Calculated properties

1. CsCl-type IrGa (space group Pm-3m, cubic), at the lattice parameters of IrAl: r²SCAN mean NN distance 2.593 angstrom, ⟨d⟩ from the Ga site to its 8 NNs 2.593 angstrom
2. Y2O3 (space group P42/mcm), on the lattice of Bi2O3: HSEsol calculated smallest direct gap 1.710 eV; vs lab value: unstrained Y2O3 (Ia-3): band gap = 5.6 eV (approximate value)
3. ZnIn (space group Pm-3m, cubic): WC calculated E_g 0.00 eV
4. FeCo₂Pt₂ (space group I4/mmm, tetragonal): MACE-MPA-0 (machine-learned potential) bulk elastic modulus 210 GPa